Computed values

Within HSE06 hybrid DFT, potassium chromite (space group P6₃/mmc, No. 194) (remark: not the ground state) is found to have a cell length a of 3.052 angstrom, a unit-cell parameter c of 11.88 angstrom, a crystal density of 4.264 g/cm^3, an average nearest-neighbor distance ⟨d_NN⟩ of 2.182 angstrom and a closest atom–atom distance of 2.029 angstrom.
Within HISS, the Y₄AlCl₅(010) surface (space group C2/m, No. 12) (film thickness 5.6 Å) is found to have a DOS within ~0.2 eV of E_F of 0.549 states/eV per atom.